Formula; Space group; Theory; Result
GaCsS2-mC16; -; HSE06; computed energy gap 4.42 eV
Zn3AsBr3; No. 6; r²SCAN+rVV10; "zinc 3d occupation number per atom 10; occupied Zn 3d band center relative to the valence band maximum -6.91 eV; arsenic 4s occupation number per atom 1.8; occupied As 4s band center relative to the valence band maximum -10.55 eV; arsenic 4p occupation number per atom 4.7; occupied As 4p band center relative to the valence band maximum -2.04 eV"